{"compound": "TiSnO3", "space_group": "P21/m", "system": "Nd on Sn's site", "method": "HSE06", "remark": "further charges may be stable; 4f levels left out", "charge-state transition level (+1/0) referenced to the VBM [eV]": 2.36, "charge-state transition level (+1/0) under the CBM [eV]": 0.73}
{"compound": "ordered Cd₀.₅Zn₀.₅S", "space_group": "Pmc2₁, #26", "system": "In on the Cd site", "method": "r2SCAN with HSE06 band edges", "remark": "further charges may be stable", "unpaired-spin count for q = +1": 0.00, "unpaired-spin count for q = 0": 1}
{"compound": "Ba2MgSi2O7", "space_group": "C2/c", "system": "Li on Mg's site", "method": "r2SCAN with HSE06 band edges", "remark": "further charges may be stable", "unpaired-spin count for q = 0": 1, "unpaired-spin count for q = -1": 0.00}
{"compound": "MoSeS", "space_group": "P-3m1", "system": "F on S's site", "method": "HSE06", "charge-state transition level (+1/0) referenced to the VBM [eV]": 0.48, "charge-state transition level (+1/0) under the CBM [eV]": 0.79}